Computed values

r²SCAN run on YMn2C2 (Fddd) finished: ħω_p = 2.00 eV, RMS Fermi velocity = 2.22 ×10⁵ m/s, product of resistivity and mean free path = 29.8 ×10⁻¹⁶ Ω m², ωp,min = 1.83 eV, ħω_p (max) = 2.14 eV, resistivity × MFP along the best axis = 27.5 ×10⁻¹⁶ Ω m²
r²SCAN run on Pd₆Ga₂As (P6̄2m, #189) finished: ħω_p = 4.67 eV, RMS Fermi velocity = 6.04 ×10⁵ m/s, product of resistivity and mean free path = 14.4 ×10⁻¹⁶ Ω m², ωp,min = 4.29 eV, ħω_p (max) = 5.35 eV, resistivity × MFP along the best axis = 11.2 ×10⁻¹⁶ Ω m²
r²SCAN run on SrNi2Rh (Pmmn) finished: ħω_p = 2.35 eV, RMS Fermi velocity = 2.04 ×10⁵ m/s, product of resistivity and mean free path = 22.8 ×10⁻¹⁶ Ω m², ωp,min = 0.95 eV, ħω_p (max) = 2.91 eV, resistivity × MFP along the best axis = 14.2 ×10⁻¹⁶ Ω m²
r²SCAN run on Sc₂Ir₃Al₉ (Cmcm, #63) finished: ħω_p = 3.38 eV, RMS Fermi velocity = 4.59 ×10⁵ m/s, product of resistivity and mean free path = 21.2 ×10⁻¹⁶ Ω m², ωp,min = 2.47 eV, ħω_p (max) = 3.82 eV, resistivity × MFP along the best axis = 17.0 ×10⁻¹⁶ Ω m²
r²SCAN run on ordered Hf₀.₅Zr₀.₅As₀.₅P₀.₅ (P6₃mc, #186) finished: ħω_p = 3.04 eV, RMS Fermi velocity = 5.22 ×10⁵ m/s, product of resistivity and mean free path = 30.2 ×10⁻¹⁶ Ω m², ωp,min = 2.37 eV, ħω_p (max) = 3.32 eV, resistivity × MFP along the best axis = 26.1 ×10⁻¹⁶ Ω m²
r²SCAN run on SrPt₂AlSi (I4̄m2, #119) finished: ħω_p = 5.62 eV, RMS Fermi velocity = 7.24 ×10⁵ m/s, product of resistivity and mean free path = 11.8 ×10⁻¹⁶ Ω m², ωp,min = 3.28 eV, ħω_p (max) = 6.49 eV, resistivity × MFP along the best axis = 8.88 ×10⁻¹⁶ Ω m²
r²SCAN run on MgHf3Zr4N8 (R-3m) finished: ħω_p = 5.97 eV, RMS Fermi velocity = 7.55 ×10⁵ m/s, product of resistivity and mean free path = 11.1 ×10⁻¹⁶ Ω m², ωp,min = 5.50 eV, ħω_p (max) = 6.18 eV, resistivity × MFP along the best axis = 10.4 ×10⁻¹⁶ Ω m²
r²SCAN run on U2Rh2Sn (P4/mbm) finished: ħω_p = 1.69 eV, RMS Fermi velocity = 1.49 ×10⁵ m/s, product of resistivity and mean free path = 31.1 ×10⁻¹⁶ Ω m², ωp,min = 1.62 eV, ħω_p (max) = 1.82 eV, resistivity × MFP along the best axis = 24.6 ×10⁻¹⁶ Ω m²
r²SCAN run on HoCuPb (P6₃/mmc, #194) finished: ħω_p = 3.17 eV, RMS Fermi velocity = 5.41 ×10⁵ m/s, product of resistivity and mean free path = 28.6 ×10⁻¹⁶ Ω m², ωp,min = 2.28 eV, ħω_p (max) = 3.54 eV, resistivity × MFP along the best axis = 24.8 ×10⁻¹⁶ Ω m²
r²SCAN run on BaMg₃Zn (P2₁/m, #11) finished: ħω_p = 3.67 eV, RMS Fermi velocity = 4.95 ×10⁵ m/s, product of resistivity and mean free path = 20.3 ×10⁻¹⁶ Ω m², ωp,min = 3.42 eV, ħω_p (max) = 3.90 eV, resistivity × MFP along the best axis = 19.0 ×10⁻¹⁶ Ω m²
r²SCAN run on Y₅Mg₄Al (P4/mmm, #123) finished: ħω_p = 2.69 eV, RMS Fermi velocity = 3.35 ×10⁵ m/s, product of resistivity and mean free path = 25.2 ×10⁻¹⁶ Ω m², ωp,min = 2.29 eV, ħω_p (max) = 2.87 eV, resistivity × MFP along the best axis = 21.7 ×10⁻¹⁶ Ω m²
r²SCAN run on Ti₂WZn (P4/mmm, #123) finished: ħω_p = 4.39 eV, RMS Fermi velocity = 3.73 ×10⁵ m/s, product of resistivity and mean free path = 9.97 ×10⁻¹⁶ Ω m², ωp,min = 3.63 eV, ħω_p (max) = 4.73 eV, resistivity × MFP along the best axis = 8.59 ×10⁻¹⁶ Ω m²
r²SCAN run on HfCu₂Zn₁₀ (Fmmm, #69) finished: ħω_p = 5.18 eV, RMS Fermi velocity = 7.92 ×10⁵ m/s, product of resistivity and mean free path = 15.4 ×10⁻¹⁶ Ω m², ωp,min = 4.66 eV, ħω_p (max) = 6.05 eV, resistivity × MFP along the best axis = 11.8 ×10⁻¹⁶ Ω m²
r²SCAN+rVV10 run on K₆ZnP₅ (Pmmn, #59) finished: ħω_p = 1.09 eV, RMS Fermi velocity = 3.16 ×10⁵ m/s, product of resistivity and mean free path = 129 ×10⁻¹⁶ Ω m², ωp,min = 0.03 eV, ħω_p (max) = 1.88 eV, resistivity × MFP along the best axis = 43.7 ×10⁻¹⁶ Ω m²
r²SCAN run on ZrNi₅Si (P4/mmm, #123) finished: ħω_p = 2.74 eV, RMS Fermi velocity = 3.58 ×10⁵ m/s, product of resistivity and mean free path = 30.5 ×10⁻¹⁶ Ω m², ωp,min = 2.56 eV, ħω_p (max) = 2.82 eV, resistivity × MFP along the best axis = 29.8 ×10⁻¹⁶ Ω m²
r²SCAN run on ScPd₅Se (P4/mmm, #123) finished: ħω_p = 2.87 eV, RMS Fermi velocity = 3.16 ×10⁵ m/s, product of resistivity and mean free path = 21.2 ×10⁻¹⁶ Ω m², ωp,min = 2.75 eV, ħω_p (max) = 3.10 eV, resistivity × MFP along the best axis = 19.7 ×10⁻¹⁶ Ω m²
r²SCAN run on Sr₂Ni₃Sn₅ (Ibam, #72) finished: ħω_p = 3.45 eV, RMS Fermi velocity = 5.07 ×10⁵ m/s, product of resistivity and mean free path = 22.2 ×10⁻¹⁶ Ω m², ωp,min = 3.38 eV, ħω_p (max) = 3.58 eV, resistivity × MFP along the best axis = 20.5 ×10⁻¹⁶ Ω m²
r²SCAN run on La₂RhIrIn₄ (Amm2, #38) finished: ħω_p = 3.59 eV, RMS Fermi velocity = 5.23 ×10⁵ m/s, product of resistivity and mean free path = 20.8 ×10⁻¹⁶ Ω m², ωp,min = 3.40 eV, ħω_p (max) = 3.73 eV, resistivity × MFP along the best axis = 18.7 ×10⁻¹⁶ Ω m²
r²SCAN run on Cs₂CaCu₃F₁₂ (R3̄m, #166) finished: ħω_p = 1.23 eV, RMS Fermi velocity = 1.88 ×10⁵ m/s, product of resistivity and mean free path = 79.4 ×10⁻¹⁶ Ω m², ωp,min = 0.05 eV, ħω_p (max) = 1.51 eV, resistivity × MFP along the best axis = 53.0 ×10⁻¹⁶ Ω m²
r²SCAN run on Y₅Pd₄Au (P4/mmm, #123) finished: ħω_p = 5.57 eV, RMS Fermi velocity = 6.56 ×10⁵ m/s, product of resistivity and mean free path = 10.9 ×10⁻¹⁶ Ω m², ωp,min = 5.55 eV, ħω_p (max) = 5.60 eV, resistivity × MFP along the best axis = 10.5 ×10⁻¹⁶ Ω m²
r²SCAN run on Sc₃RhGa₃ (C2/m, #12) finished: ħω_p = 2.44 eV, RMS Fermi velocity = 3.15 ×10⁵ m/s, product of resistivity and mean free path = 28.1 ×10⁻¹⁶ Ω m², ωp,min = 1.63 eV, ħω_p (max) = 3.30 eV, resistivity × MFP along the best axis = 16.4 ×10⁻¹⁶ Ω m²
r²SCAN run on Cu2Au6Al (P42/mnm) finished: ħω_p = 6.60 eV, RMS Fermi velocity = 9.52 ×10⁵ m/s, product of resistivity and mean free path = 11.3 ×10⁻¹⁶ Ω m², ωp,min = 6.17 eV, ħω_p (max) = 7.40 eV, resistivity × MFP along the best axis = 9.32 ×10⁻¹⁶ Ω m²
r²SCAN run on Pt9Cu2Ag (P4/mmm) finished: ħω_p = 5.80 eV, RMS Fermi velocity = 4.78 ×10⁵ m/s, product of resistivity and mean free path = 8.00 ×10⁻¹⁶ Ω m², ωp,min = 5.66 eV, ħω_p (max) = 5.86 eV, resistivity × MFP along the best axis = 7.88 ×10⁻¹⁶ Ω m²
r²SCAN+rVV10 run on MnIn₄SnSe₈ (R3m, #160) finished: ħω_p = 1.69 eV, RMS Fermi velocity = 6.09 ×10⁵ m/s, product of resistivity and mean free path = 108 ×10⁻¹⁶ Ω m², ωp,min = 1.68 eV, ħω_p (max) = 1.69 eV, resistivity × MFP along the best axis = 106 ×10⁻¹⁶ Ω m²